DFT results

Ge2C (I41/amd), (110) surface, 11.0 Å film; r²SCAN+rVV10; electron work function: 5.22 eV
RuZr$_6$Te$_2$ (P31m), Se atom occupying a Te lattice site ($\mathrm{Se_{Te}}$), sublattice concentration 1/6; DFT-HSE06; ΔE$_{sub}$: -0.40 eV